1. PdSi (#62), one extra Si atom, kick-out configuration on an Pd site: PBEsol + defect scattering theory (remark: not checked against measurements; less reliable, as a host atom has left its site) Δρ0,avg/c in the dilute limit 37.9 μΩ cm per at.%
2. AuAl (#11), nitrogen–vacancy defect pair (Nᵢ–v_{Al}), vacancy on the 2e Al site whose nearest neighbor is Au at 2.59 Å, in a hole beside the vacant site, cell with β = 92°: LAK + defect scattering theory (remark: not checked against measurements; only metastable, as the same atoms are lower as a pair) Δρ0,avg/c in the dilute limit 35.2 μΩ cm per at.%
3. Ti5Si3 (P63/mcm), interstitial Cl next to a vacancy of Ti, vacancy on the 6g Ti site: LAK + defect scattering theory (remark: not checked against measurements; only the initial slope, as a whole at.% may add far less) Δρ0,avg/c in the dilute limit 80.4 μΩ cm per at.%
4. Al₂Ca (#227), oxygen–vacancy defect pair (Oᵢ–v_{Al}): RPBE + defect scattering theory (remark: not checked against measurements) dρ_0/dc (c → 0) 23.8 μΩ cm per at.%
5. RuAl (Pm-3m), Ar on Ru's site near Ru on Al's site: RPBE + defect scattering theory (remark: not checked against measurements; it's magnetic in only some functionals) dρ_0/dc (c → 0) 17.3 μΩ cm per at.%
6. CuAl (C2/m), interstitial H next to a vacancy of Cu, vacancy on the 4i Cu site whose nearest neighbor is Al at 2.49 Å, cell with β = 125°: LAK + defect scattering theory (remark: not checked against measurements) Δρ0,avg/c in the dilute limit 6.77 μΩ cm per at.%
7. CoSi₂ (#225), one extra Ge atom, kick-out configuration on an Co site: r2SCAN + defect scattering theory (remark: not checked against measurements; less reliable, as a host atom has left its site; probably only metastable against splitting into two defects) dρ_0/dc (c → 0) 16.3 μΩ cm per at.%